{"formula": "C", "case": "isolated sheet, two layers, parallel, C over C", "xc": "LDA", "remark": "doubtful", "E_vac − E_F [eV]": 4.49}
{"formula": "Hf1 S1 Te1", "case": "isolated sheet, two layers, turned 180°, Te over Te", "xc": "PBE+D3(BJ)", "E_vac − E_F [eV]": 4.80}
{"formula": "Bi2 Ge1 Se1 Te3", "case": "isolated sheet, two layers, turned 180°, Se over a deeper Te", "xc": "r²SCAN+rVV10", "remark": "doubtful", "E_vac − E_F [eV]": 4.12}
{"formula": "TiSSe", "case": "sheet", "xc": "PBE+D3(BJ)", "remark": "doubtful", "E_vac − E_F [eV]": 5.47}
{"formula": "I1 P1 Pb1 Sr1", "case": "isolated sheet, two layers, parallel, Pb over Sr", "xc": "PBE", "remark": "doubtful", "E_vac − E_F [eV]": 6.08}
{"formula": "Ge2 S5 Sb1 Sc1", "case": "isolated sheet, two layers, turned 180°, S over S", "xc": "r²SCAN+SOC", "remark": "doubtful", "E_vac − E_F [eV]": 6.51}
{"formula": "Ge1 Sb2 Se4", "case": "isolated sheet, two layers, parallel, Se over Ge", "xc": "rSCAN", "remark": "doubtful", "E_vac − E_F [eV]": 5.83}
{"formula": "Cl1 Y1", "case": "isolated sheet", "xc": "vdW-DF2", "E_vac − E_F [eV]": 5.00}
{"formula": "S1 Sn1 Te1", "case": "isolated sheet, two layers, parallel, Te over S", "xc": "r²SCAN+D3(BJ)", "remark": "doubtful", "E_vac − E_F [eV]": 5.69}
{"formula": "Cd2AsI", "case": "sheet, two layers, parallel, I over a hollow", "xc": "LDA", "remark": "doubtful", "E_vac − E_F [eV]": 4.55}
{"formula": "S2 Ta1", "case": "isolated sheet, two layers, parallel, S over Ta", "xc": "rSCAN", "E_vac − E_F [eV]": 6.13}
{"formula": "Hf1 Te2", "case": "isolated sheet, two layers, turned 180°, Te over Hf", "xc": "PBE+D3(BJ)", "E_vac − E_F [eV]": 4.75}
{"formula": "Fe1 I2", "case": "isolated sheet", "xc": "LDA", "E_vac − E_F [eV]": 5.14}
{"formula": "Sb1 Sc1 Se2 Te1", "case": "isolated sheet, two layers, turned 180°, Te over Se", "xc": "PBE+D3(BJ)", "remark": "doubtful", "E_vac − E_F [eV]": 3.92}
{"formula": "Nb1 S2", "case": "isolated sheet, two layers, turned 180°, S over a hollow", "xc": "r²SCAN+rVV10", "E_vac − E_F [eV]": 6.26}
{"formula": "S2 V1", "case": "isolated sheet, two layers, turned 180°, S over V", "xc": "LDA", "remark": "doubtful", "E_vac − E_F [eV]": 6.29}